Computed values

Task: estimate the HISS result for Y₂Mn₂CoCuGe₄ (space group C222).
Answer: volume 17.9 Å³ per atom